Ba<sub>2</sub>Li<sub>6</sub>In [P-3m1, #164] (+3% [0001] uniaxial strain) was studied in r²SCAN, where its unit cell dimension a equals 6.404 angstrom, its lattice constant c equals 7.533 angstrom, its crystal density equals 2.676 g/cm^3 and its longest Li–neighbour distance in the first coordination sphere equals 3.979 angstrom.
Within r²SCAN, Lu<sub>2</sub>ScAlO<sub>6</sub> [C2/m, #12] (-1.5% [010] uniaxial strain) is found to have a unit cell dimension a of 9.289 angstrom, a b-axis lattice constant of 5.285 angstrom, a lattice constant c of 5.330 angstrom, a crystal density of 7.836 g/cm^3, a mean nearest-neighbour distance of 1.970 angstrom and a smallest first-neighbour distance of lutetium of 2.172 angstrom.
Within r²SCAN, Ni<sub>2</sub>Cu<sub>3</sub>Ag<sub>3</sub>Al<sub>2</sub> [Pm, #6] is found to have a unit cell dimension a of 4.639 angstrom, a b-axis lattice constant of 2.745 angstrom, a lattice constant c of 10.84 angstrom, a crystal density of 8.264 g/cm^3, a mean nearest-neighbour distance of 2.554 angstrom and a conventional-cell β of 93.51 °.
In the lab, unstrained SiTe2 (CdI2 type, P-3m1) shows a density of 4.39 g/cm³ (pycnometry). 1T-silicon ditelluride (+1.5% [11-20] uniaxial strain) was studied in r2SCAN+D3(BJ), where its unit cell dimension a equals 3.765 angstrom, its lattice constant c equals 6.725 angstrom, its crystal density equals 5.629 g/cm^3, its mean nearest-neighbour distance equals 2.703 angstrom, its smallest first-neighbour distance of silicon equals 2.703 angstrom and its longest Si–neighbour distance in the first coordination sphere equals 2.716 angstrom.
Within HSE06+D3, carbon dioxide phase III (remark: doubtful: two programs disagree under rVV10) is found to have a unit cell dimension a of 5.583 angstrom and a b-axis lattice constant of 4.968 angstrom.
Within r²SCAN, Ti<sub>2</sub>Pt<sub>3</sub>Ni<sub>3</sub> [Pmmm, #47] (+1% [010] uniaxial strain) is found to have a unit cell dimension a of 3.703 angstrom, a b-axis lattice constant of 3.834 angstrom, a lattice constant c of 7.540 angstrom, a crystal density of 13.29 g/cm^3, a mean nearest-neighbour distance of 2.613 angstrom and a smallest first-neighbour distance of platinum of 2.595 angstrom.
Within GGA-PBEsol, La2Y2Ge2O [I4/mmm] is found to have a unit cell dimension a of 4.526 angstrom, a lattice constant c of 16.12 angstrom, a crystal density of 6.205 g/cm^3 and a mean nearest-neighbour distance of 2.657 angstrom.
Ag4Al3GaTe8 [Cm] (-3% uniaxial strain along [001]) was studied in r²SCAN, where its unit cell dimension a equals 12.80 angstrom, its b-axis lattice constant equals 8.878 angstrom, its lattice constant c equals 8.638 angstrom, its crystal density equals 5.421 g/cm^3, its mean nearest-neighbour distance equals 2.608 angstrom and its smallest first-neighbour distance of silver equals 2.725 angstrom.
Within r²SCAN, SrTi<sub>3</sub>O<sub>7</sub> [P2<sub>1</sub>/m, #11] is found to have a unit cell dimension a of 6.644 angstrom, a b-axis lattice constant of 3.811 angstrom, a lattice constant c of 10.73 angstrom, a crystal density of 4.234 g/cm^3, a mean nearest-neighbour distance of 1.904 angstrom and a conventional-cell β of 97.75 °.
Within HSE06, YAlO<sub>2</sub>S [P4mm, #99] (-2.4% (001) biaxial strain) is found to have a unit cell dimension a of 3.555 angstrom, a lattice constant c of 5.555 angstrom, a crystal density of 4.256 g/cm^3, a mean nearest-neighbour distance of 2.023 angstrom, a smallest first-neighbour distance of aluminum of 1.861 angstrom and a longest Al–neighbour distance in the first coordination sphere of 1.861 angstrom.
SiSn [P3m1, #156] (-0.75% (0001) biaxial strain) was studied in r²SCAN, where its unit cell dimension a equals 4.216 angstrom, its lattice constant c equals 34.88 angstrom, its crystal density equals 4.538 g/cm^3, its mean nearest-neighbour distance equals 2.590 angstrom, its smallest first-neighbour distance of silicon equals 2.589 angstrom and its longest Si–neighbour distance in the first coordination sphere equals 2.616 angstrom.
C<sub>6</sub>F<sub>8</sub>O<sub>4</sub> [P-1, #2] (-3% [100] uniaxial strain) was studied in HSE06+D3, where its unit cell dimension a equals 4.341 angstrom, its b-axis lattice constant equals 5.515 angstrom, its lattice constant c equals 9.856 angstrom, its crystal density equals 2.170 g/cm^3, its mean nearest-neighbour distance equals 1.301 angstrom and its smallest first-neighbour distance of oxygen equals 1.195 angstrom.